Q: What does revPBE give for orthorhombic HfZr₂CN₂ (Immm, orthorhombic) (remark: doubtful: it includes the strain energy of another functional's geometry)?
A: The formation energy from the elements is -1.4 eV per atom.

Task: estimate the optB88-vdW result for a sheet of Hf3SSe5 (R3) (1 layer).
Answer: formation energy from the elements -1.4 eV per atom

Q: What does PET-OMat-S (machine-learned potential) give for orthorhombic LiCa₂Mg₂B₃N₆ (Fmmm, orthorhombic)?
A: The formation energy from the elements is -1.0 eV per atom.

Q: What does PW91 give for orthorhombic Pt₂CoNiCu₄Al₈ (Fmm2, orthorhombic) (remark: doubtful: it includes the strain energy of another functional's geometry)?
A: The formation energy from the elements is -0.5 eV per atom.